{"formula": "SnGeSTe", "sg": "Cm", "xc": "DFT (PBEsol)", "softest optical mode frequency at q = 0 (negative if unstable) [cm^-1]": 22.80}
{"formula": "MgZr3N", "sg": "Pmmm", "xc": "r2SCAN meta-GGA", "softest optical mode frequency at q = 0 (negative if unstable) [cm^-1]": 133.7}
{"formula": "PtS", "sg": "P42/m", "case": "-4.5% axial strain along [110] at fixed cross-section", "xc": "GFN1-xTB (tight binding)", "softest optical mode frequency at q = 0 (negative if unstable) [cm^-1]": 66.64}
{"formula": "PtAgCuAl3", "sg": "Pmm2", "xc": "DFT (PBEsol)", "softest optical mode frequency at q = 0 (negative if unstable) [cm^-1]": 82.97, "electron-phonon coupling constant λ": 0.433, "300 K electron mean free path [nm]": 10.41}